At the r²SCAN+rVV10 level, bare Ag(100) following oxygen adsorption, 12.0 × 10¹⁴ cm⁻² O added (1.33 nm² supercell) (remark: a rebuilt layer, which a real surface needn't reach; this method missed its lab check on level shifts) shows a surface work function of 4.64 eV and a work function change relative to the unmodified surface of 0.36 eV.

According to r2SCAN, a free-standing 0.56 nm diameter [111] nanowire of OsSi (space group Pm$\bar{3}$m) (modeled as a periodic Os$_5$Si$_5$ cell of 10 atoms) (remark: this method missed its lab check on elements' work functions; partly reconstructed from the ideal cut; magnetic here, unlike the bulk, perhaps spuriously) has a Φ of 4.85 eV.

According to rev-vdW-DF2//r²SCAN+rVV10, bare Co(0001) following hydrogen adsorption, 1.6 × 10¹⁴ cm⁻² H added (0.63 nm² supercell) (remark: r2SCAN+rVV10 missed its lab check on level shifts) has a surface work function of 5.23 eV and a work function change relative to the unmodified surface of -0.01 eV.

According to PBEsol on rescaled r²SCAN geometries, a free-standing 1.07 nm diameter [110] nanowire of AuAl2 (space group Fm-3m) (21 atoms per repeat, as Al14Au7) (remark: this method missed its lab check on elements' work functions; partly reconstructed from the ideal cut) has a Φ of 4.24 eV.

At the PBEsol on rescaled r²SCAN geometries level, a free-standing 0.68 nm thick (112) film of NbAs (space group I4$_1$md) (asymmetric slab of 6 atomic layers, ordered Cl adlayer (3.2 atoms/nm²) on the Nb-terminated top surface) (remark: this method missed its lab check on elements' work functions) shows a WF (avg. of top and bottom faces) of 4.60 eV.

According to PBEsol on rescaled r²SCAN geometries, a free-standing 1.45 nm thick (010) film of TiSi (space group Pnma) (8 atomic layers) (remark: this method missed its lab check on elements' work functions) has a Φ of 4.01 eV.

According to r2SCAN, a free-standing 1.17 nm diameter [2-1-10] nanowire of VSi2 (space group P6222) (39 atoms per repeat, as V13Si26) (remark: this method missed its lab check on elements' work functions; partly reconstructed from the ideal cut; magnetic here, unlike the bulk, perhaps spuriously) has a Φ of 4.40 eV.

According to r2SCAN, a free-standing 1.8 nm thick (10-10) film of Al$_3$Ni$_2$ (space group P$\bar{3}$m1) (16-layer slab, Al-terminated on both sides) (remark: this method missed its lab check on elements' work functions) has a Φ of 4.02 eV.

According to RPBE//r²SCAN+rVV10, initially bare Mo(100), after adsorbing 1.3 H per nm² (0.79 nm² cell) (remark: r2SCAN+rVV10 missed its lab check on level shifts; r2SCAN+rVV10's magnetism here may be an artefact) has a surface work function of 4.05 eV and a work function change relative to the unmodified surface of 0.14 eV.

At the rev-vdW-DF2//r²SCAN+rVV10 level, bare Nb(110) following iodine adsorption, 4.3 × 10¹⁴ cm⁻² I added (0.92 nm² supercell) (remark: r2SCAN+rVV10 missed its lab check on level shifts) shows a surface work function of 3.91 eV and a work function change relative to the unmodified surface of -0.81 eV.

At the rev-vdW-DF2 level, an adlayer of CH2CHCH2 on Ir(100) (1.19 nm² cell) shows a work function Φ at 3.4 nm⁻² of 4.36 eV, a mean Bader charge per adsorbate at 3.4 per nm² of -0.24 e, a work function Φ at 4.2 nm⁻² of 4.17 eV, a mean Bader charge per adsorbate at 4.2 per nm² of -0.23 e, a work function Φ at 5.0 nm⁻² of 4.22 eV and a mean Bader charge per adsorbate at 5.0 per nm² of -0.24 e.

At the PBEsol on rescaled r²SCAN geometries level, a free-standing 0.65 nm thick (0001) film of Os (space group P6$_3$/mmc) (thickness: 3 atomic layers, adsorbate: Cl (ordered, top side only), coverage: 7.7 atoms/nm²) (remark: this method missed its lab check on elements' work functions) shows a WF (avg. of top and bottom faces) of 5.34 eV.